Computed values

According to RPBE, N diffusion along the Σ19 (116)[1-10] symmetric tilt grain boundary in bcc Mo (remark: the same calculation in r2SCAN missed its lab check) has a segregation energy from the energetically most favorable site in bulk molybdenum (negative if exothermic) of -1.88 eV.

According to PBE0-D3(BJ)/SMD//B3LYP-D4, the aqueous cleavage of the W-O bond of WO2(OH)-OWO2OH (a cluster model of WO3) by acid hydrolysis with H3O⁺ (no further explicit waters, etchant at 1 mol/L, hydrolysis) (remark: this method missed its lab check; rough, as its top isn't a saddle; the metal has fewer neighbors than in many solids, so may react far more easily than its film; the metal may hold too few waters; with so few waters the barrier may be far off; ωB97M-V's barriers on metals are below measured ones; forms with a further bridge, which can be much lower, were left out) has an effective activation Gibbs energy at 25 °C (maximum rise above the lowest preceding minimum, reactants included) of 37.2 kJ mol⁻¹ and a per-bond log10 TST rate (rate in s⁻¹) for 1 M etchant at T = 25 °C of 6.3.

At the r2SCAN+rVV10 level, a vacuum-separated Hf0.5Zr0.5O2 (010) slab containing 6 cation planes and constructed from the non-centrosymmetric orthorhombic structure (space group Pca2_1) (polar axis c, Hf and Zr in alternate planes, 2×1 cell, bare, doped with 2 Gd for Hf and 1 O vacancy per 53 Å² cell, dopants in the outermost cation layer) (remark: not checked against measurements) shows an average bond-vector change from doping in cation layer 1, counting from the doped side of 0.68 Å, an average bond-vector change from doping in cation layer 2, counting from the doped side of 0.28 Å, an average bond-vector change from doping in cation layer 3, counting from the doped side of 0.10 Å, an average bond-vector change from doping in cation layer 4, counting from the doped side of 0.02 Å, an average bond-vector change from doping in cation layer 5, counting from the doped side of 0.01 Å and an average bond-vector change from doping in cation layer 6, counting from the doped side of 0.00 Å.

At the DD-PBE0 on HSE06 geometries level, Sr replacing Hf in HfZrO4 [Pc, No. 7] (polar orthorhombic phase, Hf and Zr in alternate (001) planes, charge -1, spin 1/2, about C1 symmetry, nucleus: Zr with 7 O at 2.03 to 2.29 Å, 4.01 Å from the atom with the most spin) (remark: this charge is never the stable one) shows a CQ(⁹¹Zr) of 23.8 MHz and a Voronoi spin population of the atom of 0.009 electrons.

At the RPBE on rescaled r2SCAN geometries level, a free-standing 0.68 nm thick (11-20) film of Ru [P63/mmc] (5 atomic layers, with 5 N atoms/nm² adsorbed in an ordered layer on the top face) (remark: functionals differ widely on its moments) shows a max. site magnetic moment of 0.43 μB, a min. on-site moment μ_min (negative if antiparallel to μ_max) of -0.04 μB and a summed site magnetic moments Σm_i per 11-atom cell of 0.80 μB.

At the r2SCAN+rVV10 on rescaled r2SCAN geometries level, O trapped at a vacancy of C in Mo2C [Pbcn] (O next to 6 Mo, including the vacancy's formation, O taken from H2O with release of H2, removed C referred to the pure element) (remark: not checked against measurements) shows a dissolution energy neglecting zero-point vibrations of 1.60 eV and an energy of solution corrected for zero-point vibrations using r2SCAN frequencies of 1.37 eV.

According to DD-r2SCAN, a zinc divacancy (V_Zn–V_Zn) in cubic ZnTe (most favourable atomic arrangement for each defect charge) (remark: the pair may not be bound; not checked against measurements) has a P_min (q = -4, EF at VBM), lowest principal value of the elastic dipole tensor Pij (P > 0 for expansion) of -8.7 eV, an elastic dipole P_mid (intermediate eigenvalue, positive for outward expansion of the crystal), charge -4, EF = VBM of -7.7 eV and a P_max(q = -4, EF = E_VBM), largest eigenvalue of the elastic dipole tensor (positive = expansion) of -7.5 eV.

At the r2SCAN+rVV10 level, the surface formed by adsorbing HBr on bare rutile TiO2(110) at an areal density of 7.8 nm⁻² (A = 1.15 nm² per surface cell) (remark: a rebuilt layer, which a real surface needn't reach; from a provisional projection; sensitive to the slab's thickness) shows an average ICOHP of the Br-Ti bonds for added Br coordinated to 1 Ti of -3.33 eV and a mean bromine–titanium bond order (ICOBI) for added bromine bound to 1 Ti of 0.76.

At the r2SCAN+rVV10 level, a surface O atom (bonded to H and Si, and to Ga of the adsorbate; donating an H bond to O; 0.1 Å below the adsorbate-free surface's top heavy atom) beside the adsorbed product of the step O-GaMe2* + O3 → O-GaMe(OOOMe)* (earlier: GaMe3 binds at O-H and loses Me as CH4) on low-cristobalite SiO2 (101) facet terminated by single silanols at 4.9/nm² (surface concentration Γ = 0.61 nm⁻²) (remark: the product may have lower forms) shows a bond distance R(O–H) of 0.97 Å, a bond distance R(O–Si) of 1.67 Å, a distance from surface O to the bonded Ga atom of the adsorbate of 2.12 Å and a length of the hydrogen bond donated to oxygen, measured between H and the acceptor of 2.25 Å.

According to r2SCAN, polar orthorhombic (Pca21) Hf0.25Zr0.75O2 with Sc on 12.5% of the cation sites and compensating vacancies on 3.12% of the O sites (fully relaxed (zero stress), one Zr21Hf7Sc4O62 SQS realization, single ferroelectric domain, Voigt axes 1 ∥ long lattice vector and 3 ∥ P counted from fluorite) (remark: not checked against measurements) has a C11 of 313 GPa, a C22 of 383 GPa, a C33 of 397 GPa, a C23 of 129 GPa, a C13 of 97 GPa and a C12 of 127 GPa.

According to HSE06, a B-on-N antisite in zinc-blende BN (charge -1, spin 1/2, about C3v symmetry, nucleus: N with 4 B at 1.56 Å, 5.04 Å from the atom with the most spin, mean of 3 alike) has a ¹⁴N isotropic hyperfine coupling constant of 0.89 MHz, a dipolar hyperfine coupling T of ¹⁴N (A∥ = A_iso + 2T) of 0.23 MHz, a quadrupolar coupling constant CQ for nitrogen-14 of -0.12 MHz, a quadrupole asymmetry parameter of 0.31, a Voronoi spin population of the atom of 0.003 electrons and a local p-channel spin population (PAW-sphere projection) of 0.002 electrons.

At the HSE06 ΔSCF on r2SCAN+rVV10 geometries level, a surface Ge atom (bonded to 3 Ge, and to Cl of the adsorbate; 0.5 Å below the adsorbate-free surface's top heavy atom; one of 2 alike) beside the adsorbed product of the step MoO2Cl* → MoO2* + Cl* (earlier: MoO2Cl2 dissociates at its bond to Cl) on bare Ge(100) in the p(2×2) buckled-dimer reconstruction (surface concentration Γ = 0.78 nm⁻²) (remark: its lab check passed, but had no case like this; a 3p hole stands in for the 3d one; the product may have lower forms) shows a binding energy Eb of the germanium 3d5/2 level with respect to the vacuum level of the surface without adsorbates (calibrated to one measured line) of 34.39 eV and a Ge 3d5/2 relative binding energy (substrate line set to zero) of 0.57 eV.

According to PBEsol ΔSCF on r2SCAN geometries, the Zr-Si pair (Zr_La–Si_La) in hexagonal La2O3 [P-3m1, No. 164] (charge +2, atom: Si with 4 O at 1.63 to 1.68 Å, part of the defect) (remark: such values missed their lab check; the frozen core may make Si's shifts 10 to 20% too large) has a Si 2p XPS chemical shift vs. Si on the La site (q = +1) of 0.04 eV.

At the harmonic transition-state theory on r2SCAN+rVV10//rev-vdW-DF2 level, the reaction chd* → cyclo[CH2CHCHCHCHCH]* + H* on Ir(111) precovered with 1.9 (MeCp) per nm² (1.61 nm² cell, chd: 1,3-cyclohexadiene) (remark: the same calculation in rev-vdW-DF2 missed its lab check on clean surfaces' barriers; may be too fast, as any rise to the separated fragments isn't counted) shows a log10(kf/s⁻¹) at 200 °C of 7.5, a log10(kf/s⁻¹) at 300 °C of 8.5 and a log10(kf/s⁻¹) at 400 °C of 9.2.

At the r2SCAN+rVV10 level, one CH4 molecule in GeSe2 with an amorphous structure (TS geometry at one supercell's bottleneck, centred 2.13 Å from the nearest atom of the empty host, with a closest H–Se contact of 2.56 Å) (remark: a learned potential made the glass) shows a guest harm. vib. freq. (highest, glass fixed) of 3170 cm-1, a 2nd highest harmonic normal-mode frequency of the gas species with the glass network fixed of 3140 cm-1, a harmonic vibrational frequency of the guest's 3rd highest mode with the glass atoms frozen of 3130 cm-1, a 4th highest harmonic frequency of the guest (host atoms fixed) of 3000 cm-1, a 5th highest harmonic frequency of the guest (host atoms fixed) of 1540 cm-1 and a 6th highest harmonic frequency of the guest (host atoms fixed) of 1520 cm-1.

According to r2SCAN, the N-N pair (N_C–N_C) in cubic diamond (C) (charge 0, D3d symmetry, atom: one of the defect's two N, with 3 C as neighbours) has a largest wavenumber from the one-atom partial Hessian (rest of the lattice frozen) of 1009 cm-1, a single-atom vibrational frequency along the axis of intermediate stiffness with all other atoms frozen of 997 cm-1 and an Einstein wavenumber along the softest principal axis (all other atoms fixed) of 760 cm-1.

According to r2SCAN molecular dynamics, one impact of a neutral 25 eV Ar atom on fluorinated monoclinic HfO2(-111), with 18.3 F per nm², after adding 6.1 HF per nm² (target at 0 K, bombarded at normal incidence, line of incidence 1.12 Å from H (2.2 Å below the surface) and 0.58 Å from O (2.9 Å below), depth zero at the highest host atom, negative on the vacuum side) (remark: one trajectory, not a mean) has a projectile depth position (t = 1.2 fs) of -3.50 Å, a projectile depth position (t = 7.1 fs) of -2.85 Å, a projectile depth position (t = 13 fs) of -2.20 Å, a projectile depth position (t = 18.9 fs) of -1.55 Å, a projectile depth position (t = 24.9 fs) of -0.90 Å and a projectile depth position (t = 30.8 fs) of -0.25 Å.

At the r2SCAN level, a freestanding 3.9-nm-thick (100)-oriented thin film of PtAl [P213, No. 198] (32 atomic layers, both surfaces Al/Pt-terminated and cleaved 0.92 Å above the next Al/Pt layer) shows a density of states at the Fermi level of 0.124 states/(eV atom).

At the HSE06 level, the O self-interstitial in monoclinic ZrO2 [P21/c, No. 14] (net magnetization 1 μB (q = -1), 0 μB (q = -2)) (remark: one charge is never the lowest (negative U); such values missed their lab check) shows a luminescence band width at 0 K for capture of an electron by the defect with charge -1 of 0.66 eV.

According to r2SCAN with half a core hole, an O atom (neighbours Ga at 1.82 Å (which has 4 O), Zn at 2.04 Å (4 O), In at 2.07 Å (5 O)) in amorphous In-Ga-Zn oxide (In:Ga:Zn = 1:3:2) (defect-free, quenched sample 7, 1 eV broadening, energy scale calibrated to ZnO's measured peak) (remark: such values missed their lab check; a learned potential made the glass) has a leading-edge position of the O K-edge XAS at σ_abs = 0.25 Mb of 531.57 eV, a normalized first moment of the O K-edge XAS spectrum over 528–548 eV of 538.91 eV, an O K-edge XANES peak energy (peak 1 of 4) of 534.0 eV, an E_peak (O K-edge XAS, 2nd of 4 peaks) of 537.1 eV, an energy of the 3rd of 4 peaks in the O K-edge XAS spectrum of 539.5 eV and an O K-edge NEXAFS peak position (4th of 4) of 546.1 eV.

According to RPBE on rescaled rev-vdW-DF2 geometries, substitutional Zr at the Co site 0.1 Å below the Co/Si-terminated CoSi(100) surface (remark: the same calculation in rev-vdW-DF2 missed its lab check on pure metals; the clean slab may be magnetic) has a Zr-on-Co substitutional formation energy E_form with chemical potentials from the elemental solids (Co ferromagnetic) of 0.25 eV.

According to r2SCAN ΔSCF on r2SCAN+rVV10 geometries, a C atom (bonded to H, 2 C and Zr; one of 5 alike) of intact adsorbed ZrCp(NMe2)3 on F–Si(100)(2×1) with one Si–F bond per dimer atom (surface concentration Γ = 0.85 nm⁻²) (remark: not checked against measurements; at best metastable, as a reacted form is lower) has a core-level C 1s binding-energy shift relative to C bonded to H, 2 C and Zr in gaseous ZrCp(NMe2)3 of 0.87 eV, an initial-state part of the C 1s shift (relative to C bonded to H, 2 C and Zr in gaseous ZrCp(NMe2)3) of 1.84 eV and a final-state (screening) part of the C 1s shift (relative to C bonded to H, 2 C and Zr in gaseous ZrCp(NMe2)3) of -0.97 eV.

According to r2SCAN+rVV10 on rev-vdW-DF2 geometries, an ordered monolayer of the sulfonic acid C8H18O3S (R-SO3H → RSO3* + ½ H2, R = octyl) on bare (110)-oriented RuAl surface (remark: not checked against measurements; r2SCAN+rVV10's magnetism here may be an artefact; a small difference, which magnifies errors) has a ΔE_rxn per additional molecule for a coverage change from 3.19 to 3.99 nm⁻² (exothermic if negative) of -2.4 eV.

At the PBEsol + defect scattering theory level, the vacancy-B pair (V_Ti–B_i) in TiSi2 [Fddd, No. 70] (in a hole beside the vacant site, with a the shortest axis and c the longest) (remark: not checked against measurements; another form has nearly the same energy) shows a Δρ0,avg/c in the dilute limit of 35.9 μΩ cm per at.%.